Simulation summary

Formula & Case & Method & Remark & Ionization energy of occupied level 1, counted from the highest, degenerate levels grouped [eV] & Ionization energy of occupied level 2, counted from the highest, degenerate levels grouped [eV] & Ionization energy of occupied level 3, counted from the highest, degenerate levels grouped [eV] & Ionization energy of occupied level 4, counted from the highest, degenerate levels grouped [eV] & Ionization energy of occupied level 5, counted from the highest, degenerate levels grouped [eV] & Ionization energy of occupied level 6, counted from the highest, degenerate levels grouped [eV] \\
\hline
gaseous LuBr2 & name: lutetium dibromide & G0W0@ωB97X-D3(BJ)//ωB97X-D3(BJ) & not checked against measurements & 7.3 & 10.7 & 10.9 & 11.3 & 12.2 & 17.3 \\